Computed values

Co$_2$NiGa [P4/mmm]
functional: GAM
density of states within about 0.2 eV of the Fermi level: 1.394 states/eV per atom
mean Fermi velocity: 1.718 10⁵ m/s
spin polarisation near the Fermi level: -74.49 %
largest spin moment on one atom: 1.672 μB

CrPt$_5$ [Cmmm]
functional: r2SCAN+rVV10
density of states within about 0.2 eV of the Fermi level: 1.219 states/eV per atom
spin polarisation near the Fermi level: 37.73 %
largest spin moment on one atom: 3.051 μB

In2PbFeCl6 [R-3], -2.4% uniaxial strain along [11-20]
functional: DFT-PBEsol
remark: doubtful
density of states within about 0.2 eV of the Fermi level: 0.752 states/eV per atom

NaAu$_3$VTe$_4$ [P$\bar{4}$3m]
functional: DFT (LDA)
density of states within about 0.2 eV of the Fermi level: 0.485 states/eV per atom
spin polarisation near the Fermi level: 99.37 %
largest spin moment on one atom: 1.158 μB